DFT results

Within HSE06 on r2SCAN geometries, an O atom (bonded to 1 In and 2 Ga at 1.83 to 2.08 Å) in amorphous InGaZnO4 of low density (5.53 g/cm³) (defect-free, quenched sample 8) (remark: such values missed their lab check; a learned potential made the glass) is found to have a C_Q (e²qQ/h) of ¹⁷O of 5.04 MHz. Within r2SCAN, an O-site vacancy neighboring F at the O position in monoclinic ZrO2 (#14) (ground-state configuration in each charge state) (remark: not checked against measurements) is found to have a lowest eigenvalue of the elastic dipole tensor in charge state -1, with the Fermi level at the VBM (positive for lattice expansion) of -1.4 eV, an intermediate principal double-force moment of the defect (elastic dipole, positive = expansive), charge -1, Fermi level at the top of the valence band of 0.5 eV and a largest principal value of the elastic dipole tensor in charge state -1 with the Fermi level at the VBM (positive for lattice expansion) of 8.4 eV. An O atom (bonded to 1 In, 1 Ga and 1 Zn; 2.92 Å from the defect) at an O vacancy (charge 0; the missing O was bonded to 3 In; nearest metals In at 1.7 Å, In at 2.0 Å, In at 2.6 Å, Zn at 3.3 Å and In at 3.6 Å) in non-crystalline In–Ga–Zn oxide with [In]:[Ga]:[Zn] = 3:1:1 was studied in r2SCAN (remark: such values missed their lab check; a learned potential made the glass), where its C_Q (e²qQ/h) of ¹⁷O equals 3.32 MHz and its asymmetry ηQ of the quadrupole coupling tensor equals 0.49. Within PBEsol, a substitutional Mn impurity in face-centered cubic Ag is found to have an on-site magnetic moment of the solute of 4.0 μ_B and a defect-induced magnetic moment change ΔM of 4.2 μ_B.